[r²SCAN] Ca2Nb3O8 (C2/m): volumetric mass density = 4.67 g/cc, E_compound − E_competing phases = 103 meV per atom, crystal binding energy relative to isolated atoms = 6.53 eV/atom